{"compound": "YPt2Zn2", "space_group": "P21/m", "method": "r2SCAN meta-GGA", "color coordinate L*": 76, "a* value": 3, "b* coordinate in CIELAB colour space": 4, "CIE 1976 a,b chroma": 5}
{"compound": "tetragonal FeNi6Ag", "space_group": "P4/mmm, #123", "method": "r2SCAN meta-GGA", "color coordinate L*": 87, "a* value": -2, "b* coordinate in CIELAB colour space": 4, "CIE 1976 a,b chroma": 5}
{"compound": "tetragonal Ru2TiGe", "space_group": "P4/mmm, #123", "method": "r2SCAN meta-GGA", "color coordinate L*": 78, "a* value": 0.00, "b* coordinate in CIELAB colour space": -4, "CIE 1976 a,b chroma": 4}
{"compound": "rhombohedral La2Rh3In", "space_group": "R-3m, #166", "method": "r2SCAN meta-GGA", "color coordinate L*": 78, "a* value": 4, "b* coordinate in CIELAB colour space": 0.00, "CIE 1976 a,b chroma": 4}
{"compound": "tetragonal LaMgAuGe2", "space_group": "I-4m2, #119", "method": "r2SCAN meta-GGA", "color coordinate L*": 76, "a* value": -2, "b* coordinate in CIELAB colour space": -1, "CIE 1976 a,b chroma": 2}
{"compound": "BaAu3In", "space_group": "Cmcm", "method": "r2SCAN meta-GGA", "color coordinate L*": 86, "a* value": -4, "b* coordinate in CIELAB colour space": 11, "CIE 1976 a,b chroma": 12}
{"compound": "Fe5Co4", "space_group": "I4/mmm", "method": "r2SCAN meta-GGA", "color coordinate L*": 77, "a* value": 1, "b* coordinate in CIELAB colour space": 2, "CIE 1976 a,b chroma": 2}
{"compound": "orthorhombic Sc2GeSe", "space_group": "Pmmn, #59", "method": "r2SCAN meta-GGA", "color coordinate L*": 71, "a* value": 0.00, "b* coordinate in CIELAB colour space": 0.00, "CIE 1976 a,b chroma": 0.00}
{"compound": "tetragonal Ga2Al2Sn", "space_group": "I4/mmm, #139", "method": "r2SCAN meta-GGA", "color coordinate L*": 93, "a* value": -1, "b* coordinate in CIELAB colour space": 0.00, "CIE 1976 a,b chroma": 1}
{"compound": "orthorhombic Ba2PdCu3", "space_group": "Fmmm, #69", "method": "r2SCAN meta-GGA", "color coordinate L*": 73, "a* value": 1, "b* coordinate in CIELAB colour space": -2, "CIE 1976 a,b chroma": 3}
{"compound": "orthorhombic Sr3Rh2Sb3", "space_group": "Cmcm, #63", "method": "r2SCAN+rVV10", "color coordinate L*": 66, "a* value": 5, "b* coordinate in CIELAB colour space": 3, "CIE 1976 a,b chroma": 6}
{"compound": "rhombohedral Sc2MgPt4Zn", "space_group": "R-3m, #166", "method": "r2SCAN meta-GGA", "color coordinate L*": 81, "a* value": 8, "b* coordinate in CIELAB colour space": 27, "CIE 1976 a,b chroma": 28}
{"compound": "trigonal TiTa3Ge2C2", "space_group": "P3m1, #156", "method": "r2SCAN meta-GGA", "color coordinate L*": 76, "a* value": 0.00, "b* coordinate in CIELAB colour space": 5, "CIE 1976 a,b chroma": 5}
{"compound": "tetragonal MgPd14Bi", "space_group": "P4/mmm, #123", "method": "r2SCAN meta-GGA", "color coordinate L*": 84, "a* value": 1, "b* coordinate in CIELAB colour space": 3, "CIE 1976 a,b chroma": 4}
{"compound": "cubic CuAgZnGa", "space_group": "F-43m, #216", "method": "r2SCAN meta-GGA", "color coordinate L*": 87, "a* value": 0.00, "b* coordinate in CIELAB colour space": 0.00, "CIE 1976 a,b chroma": 0.00}
{"compound": "orthorhombic RhPtZnIn", "space_group": "Pmmm, #47", "method": "r2SCAN meta-GGA", "color coordinate L*": 78, "a* value": 1, "b* coordinate in CIELAB colour space": 6, "CIE 1976 a,b chroma": 6}
{"compound": "tetragonal DyCoGa5", "space_group": "P4/mmm, #123", "method": "r2SCAN meta-GGA", "color coordinate L*": 78, "a* value": 0.00, "b* coordinate in CIELAB colour space": -7, "CIE 1976 a,b chroma": 7}
{"compound": "tetragonal CaPd2Al2", "space_group": "P4/nmm, #129", "method": "r2SCAN meta-GGA", "color coordinate L*": 88, "a* value": -2, "b* coordinate in CIELAB colour space": 7, "CIE 1976 a,b chroma": 7}
{"compound": "tetragonal FeCo2Ni", "space_group": "I-4m2, #119", "method": "r2SCAN meta-GGA", "color coordinate L*": 83, "a* value": 2, "b* coordinate in CIELAB colour space": 3, "CIE 1976 a,b chroma": 4}
{"compound": "ZrIn2", "space_group": "I41/amd", "method": "r2SCAN meta-GGA", "color coordinate L*": 79, "a* value": 0.00, "b* coordinate in CIELAB colour space": 0.00, "CIE 1976 a,b chroma": 0.00}
{"compound": "Hf2IrAu", "space_group": "P4/mmm", "method": "r2SCAN meta-GGA", "color coordinate L*": 76, "a* value": 4, "b* coordinate in CIELAB colour space": 23, "CIE 1976 a,b chroma": 24}
{"compound": "tetragonal Ba2CuSbO6", "space_group": "I4/mmm, #139", "method": "r2SCAN meta-GGA", "color coordinate L*": 63, "a* value": -9, "b* coordinate in CIELAB colour space": 42, "CIE 1976 a,b chroma": 43}
{"compound": "orthorhombic La3Sn2Ge2", "space_group": "Immm, #71", "method": "r2SCAN meta-GGA", "color coordinate L*": 72, "a* value": -1, "b* coordinate in CIELAB colour space": -4, "CIE 1976 a,b chroma": 4}
{"compound": "trigonal SrCaCu2Ga2", "space_group": "P-3m1, #164", "method": "r2SCAN meta-GGA", "color coordinate L*": 86, "a* value": 2, "b* coordinate in CIELAB colour space": 3, "CIE 1976 a,b chroma": 4}
{"compound": "rhombohedral Hg2TeSe", "space_group": "R3m, #160", "method": "r2SCAN+rVV10", "color coordinate L*": 67, "a* value": 1, "b* coordinate in CIELAB colour space": 6, "CIE 1976 a,b chroma": 6}
{"compound": "hexagonal ZrTiSbP", "space_group": "P-6m2, #187", "method": "r2SCAN meta-GGA", "color coordinate L*": 74, "a* value": 2, "b* coordinate in CIELAB colour space": -1, "CIE 1976 a,b chroma": 2}
{"compound": "Sc4FeAg3", "space_group": "P4/mmm", "method": "r2SCAN meta-GGA", "color coordinate L*": 70, "a* value": 6, "b* coordinate in CIELAB colour space": 1, "CIE 1976 a,b chroma": 7}
{"compound": "orthorhombic LaCu3Zn2", "space_group": "Cmcm, #63", "method": "r2SCAN meta-GGA", "color coordinate L*": 82, "a* value": -3, "b* coordinate in CIELAB colour space": 6, "CIE 1976 a,b chroma": 7}
{"compound": "cubic Li3Pd", "space_group": "Fm-3m, #225", "method": "r2SCAN meta-GGA", "color coordinate L*": 85, "a* value": 1, "b* coordinate in CIELAB colour space": 8, "CIE 1976 a,b chroma": 8}
{"compound": "orthorhombic Zr6TaRh5", "space_group": "Immm, #71", "method": "r2SCAN meta-GGA", "color coordinate L*": 81, "a* value": 1, "b* coordinate in CIELAB colour space": 5, "CIE 1976 a,b chroma": 5}
{"compound": "rhombohedral Pd3AuAs8", "space_group": "R-3, #148", "method": "r2SCAN meta-GGA", "color coordinate L*": 81, "a* value": 0.00, "b* coordinate in CIELAB colour space": 0.00, "CIE 1976 a,b chroma": 1}
{"compound": "orthorhombic La3Cu2Zn2Si4", "space_group": "Immm, #71", "method": "r2SCAN meta-GGA", "color coordinate L*": 76, "a* value": -1, "b* coordinate in CIELAB colour space": 0.00, "CIE 1976 a,b chroma": 1}